Calculated properties

Pb3SeTe2 (space group P-3m1); DFT (LDA); lowest optical phonon frequency at Γ (imaginary shown as negative): 28.16 1/cm